a shorted capacitor of polar (Pca21) Hf0.5Zr0.5O2 (111) between Ru(0001) electrodes (6 cation planes thick, ordered alloy, hcp Ru strained to fit the film, abrupt single-domain model, polarization counted from cubic fluorite, with Al in place of the metal of the electrode's first plane at its top interface, polarized away from the top interface) was studied in r²SCAN+rVV10 (remark: not checked against measurements), where its out-of-plane electric field E_z inside the film (negative if antiparallel to P) equals 5.7 MV/cm. an O vacancy near the interface of Hf0.5Zr0.5O2/SiO2 on Si(001) (1.6 Å into the amorphous SiO2 from interface 2, the first interface of SiO2 with Hf0.5Zr0.5O2, at a site bonded to 2 Si) was studied in HISS (remark: one site in one model; shallow levels aren't counted), where its defect charge stable across the Si bandgap equals 0.00 e. Within ωB97M-V/SMD//B3LYP-D4, the hydrolysis of the Ge-H bond of GeH(SiH3)2-H (a cluster model of SiGe) by water assisted by H3PO4 in aqueous solution (3 further explicit waters, etchant at 1 mol/L, direct path with no adduct) (remark: this method missed its lab check; ωB97M-V's barriers for Ge and SiGe are far above those from measured etch rates) is found to have a Gibbs free energy barrier at 25 °C (largest rise from the reactants or any preceding minimum) of 149.7 kJ/mol, a lg(k/s⁻¹) per bond from Eyring theory at 25 °C and c(etchant) = 1 mol/L of -13.4 and a log10 of the dilute-limit bimolecular TST rate constant per bond in M⁻¹ s⁻¹ at 25 °C of -13.4. the reaction Cu(hfac)(cod)* → Cu(cod)* + hfac* on Al-terminated θ-CuAl2(001) precovered with 21.9 Cu per nm² (1.83 nm² cell, cod: 1,5-cyclooctadiene, hfac: hexafluoroacetylacetonate) was studied in harmonic transition-state theory on RPBE//rev-vdW-DF2 (remark: the saddle has no imaginary mode on a rigid slab; the surface itself rearranges; counts from the reactant's rearranged layer; the layer is metastable; an earlier saddle may be higher; may be too fast, as any rise to the separated fragments isn't counted), where its log10 γ at 300 °C, γ = reaction probability per gas-surface collision equals -10.1. The etch step H(g) → H (on the site's neighbour Si), with the surface's Si-Si parted (the first reaction of H• near the Ge-Si back bond of (*Ge)(*Si)(*SiCl)GeCl) on Si0.5Ge0.5(100)-(2×1), with one Cl on each dimer atom (near the site: one Si that starts bonded to Si at 2.35, Si at 2.37, Si at 2.38 and Ge at 2.41 Å, 1.22 nm² cell) was studied in rev-vdW-DF2//r²SCAN+rVV10 (remark: r2SCAN+rVV10 missed its lab check on barriers; another bond may react more easily; one random arrangement of the alloy; semilocal DFT tends to lower or remove radicals' barriers; the saddle may be that of another motion), where its energy barrier from the adsorbed reactants to the transition state equals 0.02 eV, its transition-state energy relative to the separated reactants equals -0.05 eV, its back-reaction barrier equals 1.09 eV and its overall activation energy (maximum energy increase from any state to any subsequent state) equals 0.02 eV. Ga-doped rutile TiO2 with 2 Ga replacing Ti and 1 O vacancy per 8 formula units (lowest arrangement found, (110) film clamped to the lattice of IrO2, space group P1) was studied in DFT (PBEsol) (remark: not checked against measurements; for one orientation of the dopants; the film keeps a shear from its dopants' order), where its in-plane strain imposed via the basal lattice parameter (positive = tensile) equals -2.65 % and its in-plane lattice-mismatch strain via c (negative if compressive) equals 6.28 %. Within PBEsol on r²SCAN geometries, an O vacancy (2.1 Å into the orthorhombic Hf0.5Zr0.5O2 from the electrode's outer plane that the polarization points towards; nearest its centre are O at 1.8 Å, Zr at 2.2 Å and Zr at 2.3 Å) in a stack of W(001)/o-Hf0.5Zr0.5O2/W(001) capacitor with an excess of 6.0 O/nm² (remark: atoms' shifts narrowly missed their lab check; one small model of the interface; the stack has a lower, rebuilt form) is found to have an initial-state O 1s core-level shift (CLS) in binding energy due to the defect for a single atom at 2.6 Å from its centre (higher in value of 2 inequivalent sites there) of 0.18 eV, a defect-induced O 1s core-level binding-energy shift without final-state effects, for an individual atom 2.7 Å from the defect centre of 0.04 eV, a defect-induced O 1s core-level binding-energy shift without final-state effects, for an individual atom 2.8 Å from the defect centre of 0.25 eV, a defect-induced O 1s core-level binding-energy shift without final-state effects, for an individual atom 3.0 Å from the defect centre of 0.00 eV, a defect-induced W 4f core-level binding-energy shift without final-state effects, for an individual atom 3.2 Å from the defect centre of -0.19 eV and a defect-induced O 1s core-level binding-energy shift without final-state effects, for an individual atom 3.2 Å from the defect centre of 0.09 eV. Within r²SCAN on HSE06 geometries, a defect pair of Hf at the Zr position and N at the O position (Hf_Zr–N_O) in m-ZrO2 (charge +2, spin 1/2, on the O site with 3 Zr at a mean 2.09 Å, about C1 symmetry, nucleus: O with 1 Hf at 2.06 Å and 2 Zr at 2.08 to 2.13 Å, 2.71 Å from the atom with the most spin) is found to have a ¹⁷O quadrupole coupling constant of -0.84 MHz and a spin density integrated over the atom's Voronoi cell of 0.029 electrons. Within r²SCAN + T-matrix and Boltzmann transport, Hf on Al's site in α-Al2O3 (R-3c) (charge -1, no free-carrier scattering, 1e20 defects/cm³) (remark: this method missed its lab check on dopants that give free carriers; the defect's scattering is probably a little low) is found to have a mean phonon relaxation rate due to defect scattering at 2 THz of 6.8 ns⁻¹, a mean phonon relaxation rate due to defect scattering at 3 THz of 160 ns⁻¹, a mean phonon relaxation rate due to defect scattering at 4 THz of 510 ns⁻¹, a mean phonon relaxation rate due to defect scattering at 6 THz of 180 ns⁻¹, a mean phonon relaxation rate due to defect scattering at 8 THz of 200 ns⁻¹ and a mean phonon relaxation rate due to defect scattering at 12 THz of 210 ns⁻¹. A defect pair of Zr at the La position and interstitial O (Zr_La–O_i) in hexagonal La2O3 (P-3m1) (charge +2, spin 1/2, about C1 symmetry, nucleus: Zr with 6 O at 2.05 to 2.33 Å, part of the defect, 2.33 Å from the atom with the most spin) was studied in HSE06 hybrid DFT (remark: the isotropic part is numerically unsure by about 3 MHz; the isotropic part lacks core polarization), where its ⁹¹Zr isotropic hyperfine coupling constant equals 8.80 MHz. Within HISS, O vacancy with added N near the amorphous Al2O3/amorphous InGa3Zn2O8 interface (0.8 Å into the amorphous InGa3Zn2O8 from interface 2) (remark: one site in one model; a lower structure may be missing; the passivant doesn't stay bonded at the defect; includes a wider rearrangement of the stack; an unsure charge correction; not checked against measurements) is found to have a ΔE of the passivation reaction with N2 molecules as reference, E_F = midgap of a-InGa3Zn2O8 (ΔE < 0 exothermic) of 1.29 eV and a reaction energy of passivation by NH3 with release of 3/2 H2, Fermi level at midgap of amorphous InGa3Zn2O8 (negative = exothermic) of 2.51 eV. Within ωB97M-V/SMD//B3LYP-D4, the cleavage of the Si–Si bond in the Si cluster model Si(OH)3-SiF3 by aqueous HF2⁻ (3 further explicit waters, etchant at 1 mol/L, associative path) (remark: this method missed its lab check) is found to have a Gibbs free energy barrier at 25 °C (largest rise from the reactants or any preceding minimum) of 25.4 kJ/mol, a lg(k/s⁻¹) per bond from Eyring theory at 25 °C and c(etchant) = 1 mol/L of 8.3 and a log10 of the dilute-limit bimolecular TST rate constant per bond in M⁻¹ s⁻¹ at 25 °C of 8.3.